Simulation summary

SrRuSn₃ (I4mm, tetragonal) | r2SCAN meta-GGA | ΔE_f -0.4 eV per atom
URe2 (P63/mmc) | DFT (PBEsol) | ΔE_f 0.1 eV per atom
Cs2RbMnO4 (Imm2) | DFT (PBEsol) | ΔE_f -1.7 eV per atom
NaRhS₂ (P3̄m1, trigonal) | HSE06 hybrid DFT (remark: doubtful: it includes the strain energy of another functional's geometry) | ΔE_f -1.0 eV per atom
ordered Zr₀.₈Ti₀.₂C (I4/mmm, tetragonal) | HSE06 hybrid DFT (remark: doubtful: it includes the strain energy of another functional's geometry) | ΔE_f -1.0 eV per atom
FeAlGe (P4/nmm) | AM05 (remark: doubtful: it includes the strain energy of another functional's geometry) | ΔE_f -0.3 eV per atom
ordered CuTe₀.₅Se₁.₅ (Cc, monoclinic) | TM (remark: doubtful: it includes the strain energy of another functional's geometry) | ΔE_f 0.0 eV per atom
Ta₂Co₃Ni₃Al₄ (I4/mmm, tetragonal) | MACE-MPA-0 (machine-learned potential) | ΔE_f -0.5 eV per atom